compound & method & energy from the start [eV] \\
\hline
Si: the Si(001) surface with 1 N and 1 H added, and 3 Si removed, structure 7ea3ee & PBEsol & 1.08 \\